Calculations on LaYO3 [P2/m] with r2SCAN yield an average distance between La and its 7 nearest neighbours of 2.490 angstrom.